Calculated properties

Within HISS, a Si vacancy with added 2 H near the interface of HfO2/SiO2 on Si0.75Ge0.25(001) strained to Si (3.1 Å into Si₀.₇₅Ge₀.₂₅ from interface 1 (top (001) face of Si₀.₇₅Ge₀.₂₅, in contact with SiO₂)) (remark: one site in one model; shallow levels aren't counted) is found to have a charge state with minimum formation energy at the Si₀.₇₅Ge₀.₂₅ VBM of 0.00 e and an equilibrium charge state with E_F at the conduction band edge of Si₀.₇₅Ge₀.₂₅ of -1 e.
a Ge-centred dangling bond with Si₂Ge back-bonds near the SiO₂/Si₀.₇₅Ge₀.₂₅(001) interface with Si₀.₇₅Ge₀.₂₅ at its own relaxed lattice constant (d_int = 0.9 Å (in Si₀.₇₅Ge₀.₂₅, from interface #1)) was studied in HISS (remark: one site in one model; shallow levels aren't counted), where its charge state with minimum formation energy at the Si₀.₇₅Ge₀.₂₅ VBM equals 0.00 e and its equilibrium charge state with E_F at the conduction band edge of Si₀.₇₅Ge₀.₂₅ equals -1 e.